| crystal | space group | case | theory | remark | result | observed |
|---|---|---|---|---|---|---|
| cubic potassium manganese chloride | - | at p = 1 GPa | HSE06 hybrid DFT | - | volume 25 A^3/atom | - |
| PbF4 (lead tetrafluoride) | I-43m | - | MGGAC | - | calculated smallest valence-to-conduction band gap at the same k-point 1.626 eV | - |
| MgSc2Fe | P4/mmm | under biaxial strain of +2% in the (001) plane | DFT (PBEsol) | without LO-TO splitting | highest-frequency Γ mode without LO–TO splitting 287 cm^-1 | - |
| CdSnSTe | P1 | - | DFT (PBEsol) | - | formation energy -0.4 eV/atom | - |
| Pd2AgCu3 | I4/mmm | I4/mmm site ordering, fraction of unlike pairs = 56% | HSE06 hybrid DFT | - | calculated energy band gap 0.0 eV | - |
| MgTaAu6 | P4/mmm | under biaxial strain of +2.4% in the (100) plane | PET-MAD-S 1.6 (machine-learned potential) | - | volume 18 A^3/atom | - |
| Cd8SeTe7 | Pmm2 | - | DFT (PBEsol) | - | bulk modulus K 42 GPa | - |
| Cs3RbLi2BiAs | P3m1 | - | sX-LDA | doubtful: the gap is so narrow that the bands may be crossed or inverted | calculated smallest valence-to-conduction band gap at the same k-point 0.117 eV | - |
| BiOF (bismuth oxyfluoride) | P3m1 | - | PBEsol+D3(BJ) | - | calculated smallest valence-to-conduction band gap at the same k-point 2.478 eV | BiOF (P4/nmm): band gap 3.4 eV |
| CdGeCl6 | R-3 | - | optB88-vdW | - | bulk modulus K 37 GPa | - |
| Ba2AlSnAs | P21/m | - | GAM | - | formation energy -0.3 eV/atom | - |
| Mg2LaSbO6 | R3 | - | DFT (PBEsol) | - | formation energy -2.6 eV/atom | - |
| Hf2CN4 | P-3m1 | +3% biaxial strain in the (0001) plane, other dimensions held | SCAN+rVV10 | - | harmonic mean of the directional hole effective masses 1.037 m₀; E(ε) − E(0) 25.05 meV atom⁻¹; mean in-plane normal stress in the tension-positive convention 10.86 GPa | - |
| Hg2TeS | P4/mmm | - | r2SCAN meta-GGA | - | unit-cell edge length a 4.137 Å; unit-cell parameter c 5.836 Å; density 9.323 g/cm3; mean nearest-neighbour distance 2.918 Å | - |
| MgS (magnesium sulfide) | P6_3mc | initial symmetry P63mc | vdW-DF3-opt2 | - | energy relative to the P3m1 phase -1.65 meV atom⁻¹ | - |
| Si2BGe | C2/m | - | r2SCAN meta-GGA | doubtful: a label or description may not fit the structure that was computed | calculated energy band gap 0.0 eV | - |